Calculations on the B27 titanium monosilicide(010) surface (film thickness 5.5 Å) with PBEsol yield a work function of 4.2 eV. With r²SCAN, we obtain for a (010)-oriented film of VHfO₄ (approximately 13 Å in thickness, {110}-oriented with respect to the parent tetragonal axes) a work function of 5.4 eV. With PBE, we obtain for In (indium) (I4/mmm, tetragonal) a density of states within about 0.4 eV of the Fermi level of 0.425 states/eV per atom. Calculations on NaAg3Ge2S6 (P1) with PBEsol (remark: doubtful: it includes the strain energy of another functional's geometry) yield an energy of mixing from Ag2GeS3 and Na2GeS3 in the Cmc21 structure of 6.764 meV/atom. With vdW-DF2, we obtain for a two-dimensional crystal of CdI2-type hafnium disulfide (layer count 3) a cleavage energy of 0.3 J/m2. Calculations on molybdenum-site tungsten (next to 1 Mo, 4 Si, 6 Ta and 4 Zr) in Mo₂Ta₃Zr₃Si₄ (Amm2, orthorhombic) (1 in every 4 substituted) with SCAN (remark: doubtful: it includes the strain energy of another functional's geometry) yield a substitution energy of 0.3 eV. Calculations on the HgAg₂SiTe₄(100) surface (I4̄2m, tetragonal) (film thickness 12.4 Å) with LDA yield a surface energy of 0.5 J/m2. Calculations on a neutral As-on-Pd antisite in BaPd2As2 (P4/mmm) (30-atom cell) with PBE yield a density of states within about 0.4 eV of the Fermi level of 0.398 states/eV per atom. With PBEsol, we obtain for Zn₂Ag₄Si₂S₅O₃ (P1, triclinic) a hole mass (harmonic mean over directions) of 1.209 m_e and an energy of mixing from Ag2ZnSiO4 and Ag2ZnSiS4 in the Pc structure of 6.315 meV/atom. With r²SCAN, we obtain for Sn₃Ag₁₂Sb (Pmm2, orthorhombic) a density of states within about 0.4 eV of the Fermi level of 0.252 states/eV per atom. With LDA, we obtain for the ordered Hf₀.₂₅Ti₀.₇₅(110) surface (P4/mmm, tetragonal) (film thickness 4.2 Å) (remark: doubtful: it includes the strain energy of another functional's geometry) a surface energy of 1.8 J/m2. When LiInTe2 (I-42d) is measured, the band gap is 1.46 eV (chalcopyrite). Calculations on chalcopyrite LiInTe2 (I-42d) with rev-vdW-DF2 yield a calculated smallest direct gap of 1.319 eV. With PBEsol, we obtain for Ba2ZrTiO6 (Pmm2) a lattice constant a of 4.091 Å, a lattice constant b of 8.085 Å and a lattice constant c of 4.149 Å. With PBE, we obtain for a sheet of Pb3BiSb5Te12 a mean electron mass of 0.10 m_e. With WC, we obtain for the (001) surface of HfTiO4 (P2/c) (10.1 Å film) an ionization energy of 5.9 eV. Calculations on a sheet of H2P2ZrO6 (P-3m1) (1 layer) with PBE+D3(BJ) yield a height between the outermost atoms of 6.102 Å and a lattice constant a of 5.469 Å. With PBEsol, we obtain for the (110) surface of BeZnO2 (I-42d) (7.5 Å film) an ionization energy of 6.3 eV. With PBE+D3(BJ), we obtain for selenium-site arsenic (site 2 of 2) in MoSSe (P6̄m2, hexagonal) (1 in every 12 substituted) a substitution energy of 1.5 eV. Experiment gives bulk BaZrO3 (cubic perovskite, Pm-3m) a band gap of 5.3 eV. With PBE0@PBE, we obtain for a (100) slab of BaZrO₃ (barium zirconate) (I4/mcm, tetragonal) (film thickness 11.9 Å) a calculated band gap of 6.1 eV. Calculations on a neutral W-on-Li antisite (3-fold site) in Li2HfWO6 (R3) (40-atom cell) with PBE yield a mean outward shift of the defect site's first shell of neighbours of -0.160 Å and a largest shift of a host atom of 0.310 Å. Calculations on MnCuAs (P4/nmm, tetragonal) with MACE-MPA-0 (machine-learned potential) (remark: not the ground state) yield a volume of 15 Å³/atom. With optB88-vdW, we obtain for YTh (P4/mmm) a density of states within about 0.4 eV of the Fermi level of 1.460 states/eV per atom. With RPBE, we obtain for the (110) surface of diamond-cubic Ge (Fd-3m) (10.1 Å film, hydrogen-capped) a calculated band gap of 0.6 eV. With PBEsol, we obtain for the SnCu₂Ag(001) surface (Cmcm, orthorhombic) (film thickness 8.8 Å) a mean distance to the nearest neighbour of 2.677 Å, a distance between the film's outermost nuclei of 6.878 Å and a shortest distance between two atoms of 2.661 Å.